Computed values

formula & symmetry & functional & mass density [g/cm³] & average nearest-neighbor distance ⟨d$_{NN}$⟩ [Å] & lattice parameter along the a axis [Å] & length of lattice vector b [Å] & c-axis length [Å] & angle β between the conventional lattice vectors a and c [deg] & lab value \\
\hline
TaSe2 & C2/m & r2SCAN+D3(BJ) & 8.545 & 2.550 & 13.78 & 3.483 & 8.774 & 110.2 & TaSe2 (α): density 8.6 g/cm³ \\